DFT results

r²SCAN predicts that K$_5$AgO$_2$Te [P4/mmm] has an electron band mass of 1.13 mₑ.
r²SCAN gives monoclinic AlNbO$_4$ [C2/m] (uniaxially strained by -1.6% along [010]) (remark: doubtful) an electron band mass of 1.38 mₑ.
r2SCAN+D3(BJ) predicts that C$_{10}$H$_4$N$_2$S$_2$ [P2$_1$/c] (+3% biaxial strain parallel to (010), zero out-of-plane strain) has an electron band mass of 2.77 mₑ.
r²SCAN predicts that CaLiAs [P$\bar{6}$m2] has an electron band mass of 0.61 mₑ.
GGA-PBEsol gives NaBi2S3F [P21/m] an electron band mass of 0.30 mₑ.
GGA-PBEsol predicts that Mn$_3$WO$_6$ [R$\bar{3}$] (remark: not the ground state) has an electron band mass of 1.68 mₑ.
r²SCAN predicts that KGaGeO4 [I-4] has an electron band mass of 0.52 mₑ.
GGA-PBEsol gives ordered In$_{0.5}$Al$_{0.5}$N [Pca2$_1$] (keeping the GaAlN$_2$ lattice) an electron band mass of 0.25 mₑ.
LDA predicts that Ag$_2$MgCl$_2$Br$_2$ [Cmmm] has an electron band mass of 0.26 mₑ.
rev-vdW-DF2 gives SeO$_3$ [Ama2] an electron band mass of 0.59 mₑ.
optB88-vdW gives PbMnC$_2$O$_6$ [R$\bar{3}$m] an electron band mass of 0.73 mₑ.
PBEsol+U predicts that Sc2VPO8 [I-4m2] (at 3 GPa) has an electron band mass of 1.55 mₑ.